DFT results

compound, space group, system, method, result, lab value
FeB, Cmcm, "(001) face, 8.9 Å film", PBE, workfunction 4.80 eV, FeB (Pnma): work function 3.6 eV
CoFe, Pm-3m, "(110) face, 6.0 Å film", PBEsol, mean distance to the closest neighbouring atom 2.386 Å; height difference between the highest and lowest nuclei in the film 3.989 Å; shortest interatomic distance 2.348 Å, -